Simulation summary

Calculations on gaseous Sb(SiH3)3⁻ (doublet, anion of: tris(silyl)antimony) with ωB97X-D3(BJ) yield a zero-point energy of 1.965 eV.
Calculations on the CH3NH2 adsorbate on Mo(110) with rev-vdW-DF2 (remark: this method missed its lab check on binding energies) yield an adsorption Gibbs free energy ΔG_ads(T, p) at T = 200 °C and p = 10 Pa, harmonic approximation of -0.06 eV, an adsorption Gibbs free energy ΔG_ads(T, p) at T = 300 °C and p = 10 Pa, harmonic approximation of 0.18 eV and an adsorption Gibbs free energy ΔG_ads(T, p) at T = 400 °C and p = 10 Pa, harmonic approximation of 0.42 eV.
With r2SCAN on r2SCAN+rVV10 geometries, we obtain for a surface Rh atom (bonded to H and 9 Rh, and to Si of the adsorbate; 0.1 Å above the adsorbate-free surface's top heavy atom; one of 3 alike) beside reacted SiH3(NiPr2) (split into C6H14NSi (on Rh) and 3 × H (on Rh)) on clean Rh(111) (adsorbed at an areal density of 1.01/nm²) (remark: other products may be lower) a ground-state q_Bader(Rh) of -0.32 e and a Q_Bader of Rh (final state, incl. core-hole charge) of -0.36 e.
Calculations on the band of the skeletal bend at N bonded to two C and Si (mixed with the skeletal bend at Si bonded to C and three N; one mode per cell) at the reacting site after the step N-H* + SiMe2(NMe2)2 → N-SiMe(NMe2)2* + CH4 on β-Si3N4(0001) with 6.0 NH2 and 6.0 NH per nm² (1.5 nm² cell) with PBEsol (remark: not checked against measurements; the product may have lower forms) yield an out-of-plane IR intensity per cell of 2.5 km/mol.
With ωB97M-V//r2SCAN+rVV10, we obtain for the etch reaction MgCl2(s) + CH3CN(g) → MgCl2(CH3CN)(g) of bulk MgCl2 [R-3m] (remark: only r2SCAN+rVV10 has a lab check's verdict) an overall energy of reaction per atom etched of 1.62 eV.
Calculations on a Ga atom (bonded to 4 O; 3.20 Å from the defect) at an O vacancy holding one H (charge -1; as H on metal; the missing O was bonded to 3 In and 1 Zn; nearest metals Zn at 1.6 Å, In at 2.0 Å, In at 2.3 Å, In at 2.5 Å and Ga at 3.6 Å) in amorphous-phase InGaZnO4 with r2SCAN (remark: not checked against measurements; a learned potential made the glass; metals trap two of the electrons, and in HSE06 such forms are almost never as stable as charge +1; without the cell's charged background, about 0.2 eV higher per unit of positive charge; with the core hole its sign may differ) yield an initial-state Ga 1s core-level binding energy shift relative to the Ga average in the defect-free film of -0.35 eV and an initial-state Ga 1s core-level shift (CLS) from the same atom's binding energy in the pristine structure of -0.25 eV.
With PBE0-D3(BJ)//ωB97X-D3(BJ), we obtain for formation of rearranged RuH2(PF3)3⁺ from RuH2(PF3)4 by electron impact in the gas phase (other products: PF3 + 2e⁻) (remark: not checked against measurements) a 0 K thermochemical threshold energy of 9.98 eV.
Calculations on the gas-phase dissociative ionization e⁻ + SeH(OMe) → Se(OMe) + H⁺ + 2 e⁻ with B2GP-PLYP-D3(BJ)//ωB97X-D3(BJ) (remark: not checked against measurements) yield a 0 K thermochemical threshold energy of 16.43 eV.
With RPBE//rev-vdW-DF2, we obtain for the reaction Ni(acac)* → Ni(CH3C(O)CC(CH3)O)* + H* on Al/Ni-terminated NiAl(110) (acac: acetylacetonate) (remark: this method puts whole depositions too far uphill) a reaction energy for separately adsorbed reactants and products of 0.58 eV.
With HSE06 on r2SCAN geometries, we obtain for an O atom (neighbours Zn at 1.94 Å (which has 4 O), Zn at 2.14 Å (5 O), In at 2.16 Å (6 O), In at 2.17 Å (4 O); 3.04 Å from the defect) at an O vacancy (charge +1; the missing O was bonded to 4 In; nearest metals In at 1.9 Å, In at 2.1 Å, In at 2.4 Å, In at 2.9 Å and In at 3.7 Å) in a-InZnO (In:Zn = 5:1) (remark: a learned potential made the glass; it may ionize in a larger cell; this form is never the stable one in HSE06) an integrated s spin density within the atom's PAW sphere of 0.006 electrons and a p-orbital spin population in the atom's PAW sphere of 0.053 electrons.
With rev-vdW-DF2 on r2SCAN+rVV10 geometries, we obtain for an individual NH3 molecule on an unsupported, one-atom-thick h-BN membrane perforated by removing one six-atom ring, with each of the 6 rim atoms bonded to one hydrogen atom (remark: r2SCAN+rVV10 missed its lab check on the few such cases measured; the gas bonds to the opening on its way, and may stay there; the molecule can also react with the sheet; partly strain, at r2SCAN+rVV10's lattice constant) an E_TS − E_sheet − E_gas for permeation of 1.14 eV and an energy barrier E_b for crossing the membrane from the physisorption well of 1.36 eV.
With r2SCAN, we obtain for β-Ga2O3 (C2/m) with Cl on 5.56% of the O sites (3.2×10²¹ cm⁻³) (periodic array of neutral dopants, site beside 3 Ga (1 of them tetrahedral), at the undoped r2SCAN lattice) (remark: not checked against measurements) a direction-averaged linear strain of the lattice at zero stress of 1.734 %, a lattice strain along a if the cell were freed of 1.954 %, a lattice strain along b if the cell were freed of 1.594 %, a lattice strain normal to a and b if the cell were freed of 1.654 %, a dopant-induced linear strain normalized to dopant density of 5.47 Å³ and a calculated lattice-strain component of ΔE_g upon doping of -0.417 eV.
With a collision-limit estimate on ωB97M-V//PBE0-D3(BJ) with Lindemann falloff, we obtain for the gas-phase reaction SiBr2 → SiBr + Br (remark: not checked against measurements) a lg(k_upper / s⁻¹) at 300 °C, 100 Pa of N2 of -22.6.
Calculations on a pair made of a Zn vacancy defect and Cu incorporated on the Zn sublattice in wurtzite ZnO (most stable configuration of each charge state) with r2SCAN (remark: not checked against measurements) yield a lowest diagonal component of the elastic dipole tensor in its principal axes, for charge state -1 and a Fermi level at the valence band edge (positive if it swells the crystal) of -2.2 eV, a median eigenvalue of P_ij for q = -1 and E_F = E_v (positive = lattice expansion) of -2.0 eV and a largest principal value of the elastic dipole tensor in charge state -1 with the Fermi level at the VBM (positive for lattice expansion) of -0.4 eV.
With r2SCAN+rVV10//rev-vdW-DF2, we obtain for H transfer from adsorbed CNH2 to the Si/Ti-terminated C54-TiSi2(131) surface (unit cell with a < b < c) to give CNH* and H* (remark: not checked against measurements) a reaction energy for separately adsorbed reactants and products of 0.28 eV.
Calculations on a surface O atom (bonded to 2 Hf, and to Mo of the adsorbate; 0.2 Å above the adsorbate-free surface's top heavy atom) beside intact adsorbed MoO2Cl2 on bare (-111) surface of monoclinic HfO2 (adsorbed at an areal density of 0.76/nm²) with HSE06 ΔSCF on r2SCAN+rVV10 geometries (remark: its lab check passed, but had no case like this) yield a binding energy E_b of the oxygen 1s level with respect to the vacuum level of the surface without adsorbates (calibrated to one measured line) of 535.82 eV and an O 1s binding energy shift relative to the substrate peak of 0.33 eV.
With harmonic transition-state theory on r2SCAN+rVV10//rev-vdW-DF2, we obtain for scission of surface-bound CCC into surface-bound C2 and a carbon adatom on the Al/Ir termination of IrAl(110) (remark: the same calculation in rev-vdW-DF2 missed its lab check on barriers) a log10(k_1/s⁻¹), forward step, T = 200 °C of -0.2, a log10(k_1/s⁻¹), forward step, T = 300 °C of 2.1, a log10(k_1/s⁻¹), forward step, T = 400 °C of 3.7 and a log10 of the reverse rate constant in s⁻¹ at 300 °C, per site at unit coverages of -0.5.
Calculations on surface-bound SiH3SiH on IrSi (011) in the b < a < c axis setting, Si-terminated with rev-vdW-DF2 (remark: some starts fell apart, so it may be short-lived) yield a net Bader charge of the adsorbate of 0.66 e, an adsorption-induced work function shift Δφ for a surface area of 1.57 nm² per adsorbate of -0.09 eV and a maximum harmonic vibrational wavenumber of the adsorbate of 2142 cm-1.
With r2SCAN, we obtain for baddeleyite-type HfO2 (P21/c) containing compensating V_O on 3.12% of the O sublattice and 6.25% Sr (cation basis) that fills in turn neighboring cation planes whose normal is the polar phase's b axis (fully relaxed Hf30Sr2O62 supercell) (remark: not checked against measurements) a min(a_pc, b_pc, c_pc) of 5.121 angstrom, an intermediate pseudocubic lattice constant of 5.238 angstrom and a longest cell edge in the pseudocubic setting of 5.315 angstrom.
With rev-vdW-DF2 with spin-orbit coupling, we obtain for a 4-layer stack of WSi2N4 in AbBcBbA BcCaCcB CaAbAaC AbBcBbA stacking (bottom-up stacking notation, uppercase anions) (remark: not checked against measurements) a proportion of the conduction-band-edge state localised in layer 1 from the bottom of 0.00 %, a proportion of the conduction-band-edge state localised in layer 2 from the bottom of 0.00 %, a proportion of the conduction-band-edge state localised in layer 3 from the bottom of 0.00 % and a proportion of the conduction-band-edge state localised in layer 4 from the bottom of 100 %.
With optB88-vdW//rev-vdW-DF2, we obtain for loss of one H atom from adsorbed SiH3Cl to the surface, forming SiH2Cl* and H*, on Si-terminated Mo5Si3(110) (remark: not checked against measurements) a reaction energy for separately adsorbed reactants and products of -0.78 eV.
With r2SCAN on HSE06 geometries, we obtain for a Hf vacancy defect in zircon-type HfSiO4 (charge +1, spin 1/2, about C1 symmetry, nucleus: Hf with 8 O at 2.11 to 2.29 Å, 4.22 Å from the atom with the most spin) (remark: the state is in doubt) an integrated spin magnetization in the atom's Voronoi volume of 0.000 electrons.
Calculations on gaseous C5H7N2 (SMILES [CH2]n1[c-][n+](C)cc1) with ωB97M-V//ωB97X-D3(BJ) (remark: not checked against measurements) yield an adiabatic ionization energy (AIE) of 6.72 eV.
Calculations on the gas-phase reaction SnH3Me → SnH2 + CH4 with ωB97M(2)//PBE0-D3(BJ) (remark: not checked against measurements) yield a Δ‡H at 298 K (one step) of 239.7 kJ mol⁻¹.
Calculations on the gas-phase dissociation SeEtF → SeEt + F with PBE0-D3(BJ)//ωB97X-D3(BJ) (remark: not checked against measurements) yield a bond dissociation energy (BDE) at 0 K of 3.40 eV.
Calculations on the reaction PC4H11O3* → PC4H10O2* + HO* at a full inhibitor layer of butylphosphonic acid (bound by BuPO3H2 → PC4H10O3* + ½ H2; 5.4 per nm²) on clean W(110) (1.48 nm² surface unit cell) with optB88-vdW//r2SCAN+rVV10 (remark: r2SCAN+rVV10 missed its lab check on layers' densities and losses; an unconfirmed saddle; other bonds change too; the initial surface has a lower form) yield an activation energy of 0.62 eV.
With r2SCAN, we obtain for SrIn4 [I4/mmm] (r2SCAN structure) an average Fermi velocity of 10.3 ×10⁵ m/s.
With r2SCAN+rVV10, we obtain for HNMe2 adsorbed on fluorinated monoclinic ZrO2(-111), with 18.0 F per nm² (coverage 0.75 per nm², intact) (remark: not checked against measurements; the surface is metastable, as it has a lower form; a bond of the surface opens) an adsorption energy E_ads (negative = exothermic) of -1.39 eV.
Calculations on the formation of Mo(NH2)* and HI* from Mo(NH2)I* and H* on the (001) facet of β-Mo2N terminated by both molybdenum and nitrogen with RPBE//rev-vdW-DF2 (remark: this method puts whole depositions too far uphill; the program warned about an electronic state) yield a reaction energy for separately adsorbed reactants and products of 2.57 eV.
Calculations on phenol adsorbed on bare Cu(111) (0.88 nm² cell) with RPBE//r2SCAN+rVV10 (remark: not checked against measurements) yield an energy of molecular adsorption, with negative values meaning bound of 0.65 eV.
Calculations on the gas-phase reaction Cu(hfac)(C2Me2) → Cu(hfac) + butyne (C2Me2: 2-butyne, butyne: 2-butyne, hfac: hexafluoroacetylacetonato) with a collision-limit estimate on CCSD(T)//PBE0-D3(BJ) (remark: not checked against measurements) yield an upper limit of log10 k∞ (k∞ in s⁻¹) at 200 °C of -0.7, an upper limit of log10 k∞ (k∞ in s⁻¹) at 300 °C of 2.7 and an upper limit of log10 k∞ (k∞ in s⁻¹) at 400 °C of 5.1.
Calculations on cubic Sc4Ir7Ge6 [Im-3m] (r2SCAN lattice parameters and atomic positions) with HSE06 + Boltzmann transport with a constant relaxation time (remark: the same calculation in r2SCAN missed its lab check on Hall coefficients for a constant mean free path) yield a low-field ordinary Hall constant at 295 K (positive if hole-like) of -2.64 ×10⁻¹⁰ m³/C.